First-principles data

At the ωB97X-D3(BJ) level, gaseous AsH2Cl⁻ (doublet, anion of: chloroarsine) shows a As-H distance (center to ligand) of 1.519 Å, a As-Cl distance of 2.895 Å, a smallest Cl-As-H angle of 85 degrees, a largest Cl-As-H angle of 86 degrees and a H-As-H angle of 92 degrees.
At the PBE0-D3(BJ) level, gaseous AsH2(OtBu) shows a As-H distance (centre to ligand) of 1.532 Å, a As-O distance (centre to ligand) of 1.782 Å, an intrinsic atomic orbital charge on the central As of 0.51 e and a Bader charge on the central As of 1.18 e.
At the PBE0-D3(BJ) level, gaseous AsH2(vinyl) shows a As-H distance (centre to ligand) of 1.522 Å, a As-C distance (centre to ligand) of 1.943 Å, an intrinsic atomic orbital charge on the central As of 0.21 e and a Bader charge on the central As of 0.86 e.
At the ωB97X-D3(BJ) level, gaseous AsH2Br⁻ (doublet, anion of: bromoarsine) shows a As-H distance (center to ligand) of 1.520 Å, a As-Br distance of 3.042 Å, a smallest Br-As-H angle of 85 degrees, a largest Br-As-H angle of 86 degrees and a H-As-H angle of 92 degrees.
At the ωB97X-D3(BJ) level, gaseous AsHF (name: fluorohydridoarsenic) shows a As-H distance of 1.529 Å, a As-F distance of 1.750 Å and a F-As-H angle of 94 degrees.